DFT results

a-InZnO (In:Zn = 1:5), Zn atom (bonded to 4 O; 2.59 Å from the defect) at two interstitial H from a split H2 (charge 0; as one H on metal and a hydroxyl; the metals nearest to either H are Zn at 1.7 Å, Zn at 1.7 Å, Zn at 2.3 Å, Zn at 2.4 Å and Zn at 2.6 Å) | r2SCAN (remark: not checked against measurements; a learned potential made the glass; with the core hole its sign may differ) | initial-state Zn 1s binding energy relative to the average for zinc in the defect-free film: 0.14 eV | initial-state chemical shift of the Zn 1s XPS binding energy from the same atom's defect-free value: 0.42 eV
a-InZnO (In:Zn = 1:3), Zn atom (bonded to 4 O; 3.27 Å from the defect) at an O vacancy (charge +2; the missing O was bonded to 4 Zn; nearest metals Zn at 1.8 Å, Zn at 1.9 Å, Zn at 2.0 Å, Zn at 2.1 Å and Zn at 3.0 Å) | r2SCAN (remark: not checked against measurements; a learned potential made the glass; without the cell's charged background, about 0.2 eV higher per unit of positive charge; with the core hole its sign may differ) | initial-state Zn 1s binding energy relative to the average for zinc in the defect-free film: 0.22 eV | initial-state chemical shift of the Zn 1s XPS binding energy from the same atom's defect-free value: 0.17 eV
amorphous multicomponent oxide with In, Ga and Zn cations in a mole ratio of 10:1:1, Zn atom (bonded to 4 O; to 5 O without the defect; 2.51 Å from the defect) at interstitial H (charge -1; as H on metal; nearest metals In at 1.9 Å, In at 2.0 Å, Zn at 2.5 Å, In at 3.0 Å and In at 3.6 Å) | r2SCAN (remark: not checked against measurements; a learned potential made the glass; usually not the lowest form at this charge; without the cell's charged background, about 0.2 eV higher per unit of positive charge; with the core hole its sign may differ) | initial-state Zn 1s binding energy relative to the average for zinc in the defect-free film: -0.51 eV | initial-state chemical shift of the Zn 1s XPS binding energy from the same atom's defect-free value: -0.15 eV
amorphous multicomponent oxide with In, Ga and Zn cations in a mole ratio of 3:1:1, Zn atom (bonded to 4 O; 3.86 Å from the defect) at an O vacancy holding one H (charge +1; as H on metal; the missing O was bonded to 2 In and 2 Zn; nearest metals Zn at 1.9 Å, Zn at 1.9 Å, In at 2.1 Å, In at 2.5 Å and Zn at 3.7 Å) | r2SCAN (remark: not checked against measurements; a learned potential made the glass; without the cell's charged background, about 0.2 eV higher per unit of positive charge; with the core hole its sign may differ) | initial-state Zn 1s binding energy relative to the average for zinc in the defect-free film: -0.33 eV | initial-state chemical shift of the Zn 1s XPS binding energy from the same atom's defect-free value: 0.00 eV
a-InZnO (In:Zn = 1:2), Zn atom (bonded to 4 O; 3.81 Å from the defect) at an O vacancy holding one H (charge +1; as H on metal; the missing O was bonded to 3 Zn; nearest metals Zn at 1.7 Å, Zn at 1.8 Å, Zn at 2.7 Å, Zn at 2.9 Å and Zn at 3.2 Å) | r2SCAN (remark: not checked against measurements; a learned potential made the glass; without the cell's charged background, about 0.2 eV higher per unit of positive charge; with the core hole its sign may differ) | initial-state Zn 1s binding energy relative to the average for zinc in the defect-free film: -0.08 eV | initial-state chemical shift of the Zn 1s XPS binding energy from the same atom's defect-free value: -0.11 eV
amorphous InGaZnO₄ (a-InGaZnO₄), Zn atom (bonded to 4 O; 3.92 Å from the defect) at an O vacancy holding one H (charge -1; as H on metal; the missing O was bonded to 3 In and 1 Zn; nearest metals In at 1.7 Å, Zn at 1.7 Å, In at 2.1 Å, In at 2.5 Å and Ga at 3.6 Å) | r2SCAN (remark: not checked against measurements; a learned potential made the glass; it may ionize in a larger cell; metals trap two of the electrons, and in HSE06 such forms are almost never as stable as charge +1; without the cell's charged background, about 0.2 eV higher per unit of positive charge; with the core hole its sign may differ) | initial-state Zn 1s binding energy relative to the average for zinc in the defect-free film: -0.01 eV | initial-state chemical shift of the Zn 1s XPS binding energy from the same atom's defect-free value: -0.02 eV
amorphous multicomponent oxide with In, Ga and Zn cations in a mole ratio of 2:1:3, Zn atom (bonded to 4 O; 3.03 Å from the defect) at interstitial H (charge +1; as a hydroxyl; nearest metals In at 2.5 Å, In at 2.6 Å, Ga at 2.6 Å, Zn at 2.7 Å and In at 2.7 Å) | r2SCAN (remark: not checked against measurements; a learned potential made the glass; without the cell's charged background, about 0.2 eV higher per unit of positive charge; with the core hole its sign may differ) | initial-state Zn 1s binding energy relative to the average for zinc in the defect-free film: 0.30 eV | initial-state chemical shift of the Zn 1s XPS binding energy from the same atom's defect-free value: 0.03 eV
a-GaZnO (Ga:Zn = 5:1), Zn atom (bonded to 4 O; to 6 O without the defect; 2.60 Å from the defect) at an O vacancy (charge 0; the missing O was bonded to 3 Ga and 1 Zn; nearest metals Ga at 1.4 Å, Ga at 1.8 Å, Zn at 2.6 Å, Ga at 2.8 Å and Ga at 3.5 Å) | r2SCAN (remark: not checked against measurements; a learned potential made the glass; includes a lasting rearrangement of the glass; with the core hole its sign may differ) | initial-state Zn 1s binding energy relative to the average for zinc in the defect-free film: -0.07 eV | initial-state chemical shift of the Zn 1s XPS binding energy from the same atom's defect-free value: -0.07 eV
a-GaZnO (Ga:Zn = 2:1), Zn atom (bonded to 4 O; 3.21 Å from the defect) at interstitial H (charge -1; as a hydroxyl; nearest metals Ga at 2.4 Å, Zn at 2.5 Å, Zn at 3.1 Å, Ga at 3.1 Å and Zn at 3.2 Å) | r2SCAN (remark: not checked against measurements; a learned potential made the glass; it may ionize in a larger cell; metals trap two of the electrons; without the cell's charged background, about 0.2 eV higher per unit of positive charge; with the core hole its sign may differ) | initial-state Zn 1s binding energy relative to the average for zinc in the defect-free film: -0.20 eV | initial-state chemical shift of the Zn 1s XPS binding energy from the same atom's defect-free value: -0.03 eV
amorphous multicomponent oxide with In, Ga and Zn cations in a mole ratio of 4:1:1, Zn atom (bonded to 4 O; 2.66 Å from the defect) at interstitial H (charge -1; as H on metal; nearest metals Ga at 1.6 Å, Zn at 1.8 Å, In at 2.5 Å, Zn at 2.7 Å and Ga at 3.1 Å) | r2SCAN (remark: not checked against measurements; a learned potential made the glass; usually not the lowest form at this charge; includes a lasting rearrangement of the glass; without the cell's charged background, about 0.2 eV higher per unit of positive charge; with the core hole its sign may differ) | initial-state Zn 1s binding energy relative to the average for zinc in the defect-free film: -0.21 eV | initial-state chemical shift of the Zn 1s XPS binding energy from the same atom's defect-free value: 0.10 eV
amorphous multicomponent oxide with In, Ga and Zn cations in a mole ratio of 5:1:6, Zn atom (bonded to 5 O; 3.03 Å from the defect) at an O vacancy with one H 3.7 Å away (charge -1; as H on metal; the missing O was bonded to 2 In and 2 Zn; the metals nearest to the vacant site are Zn at 1.8 Å, In at 2.0 Å, Zn at 2.3 Å, In at 2.7 Å and In at 3.4 Å) | r2SCAN (remark: not checked against measurements; a learned potential made the glass; it may ionize in a larger cell; metals trap two of the electrons, and in HSE06 such forms are almost never as stable as charge +1; without the cell's charged background, about 0.2 eV higher per unit of positive charge; with the core hole its sign may differ) | initial-state Zn 1s binding energy relative to the average for zinc in the defect-free film: -0.31 eV | initial-state chemical shift of the Zn 1s XPS binding energy from the same atom's defect-free value: -0.41 eV
a-InZnO (In:Zn = 2:1), Zn atom (bonded to 4 O; 3.98 Å from the defect) at an O vacancy holding two H (charge +2; as one H on metal and a hydroxyl; the missing O was bonded to 4 In; nearest metals In at 1.9 Å, In at 2.0 Å, In at 2.4 Å, In at 2.6 Å and In at 3.3 Å) | r2SCAN (remark: not checked against measurements; a learned potential made the glass; includes a lasting rearrangement of the glass; without the cell's charged background, about 0.2 eV higher per unit of positive charge; with the core hole its sign may differ) | initial-state Zn 1s binding energy relative to the average for zinc in the defect-free film: 0.35 eV | initial-state chemical shift of the Zn 1s XPS binding energy from the same atom's defect-free value: 0.81 eV